Q: What does DFT (PBEsol) give for the band of the bend of OH bonded to Si (mixed with the Si-O stretch of OH bonded to Si; 2 modes per cell) at the reacting site before the step O-H* + O-HfI3* → (O)2HfI2* + HI (earlier: HfI4 binds at O-H and loses I as HI) on OH-terminated amorphous SiO2 (4.1 OH nm⁻²) (1.5 nm² surface cell) (remark: such values missed their lab check in r2SCAN+rVV10; one small patch, and a learned potential made the glass)?
A: The harmonic wavenumber (intensity-weighted mean) is 911 cm-1.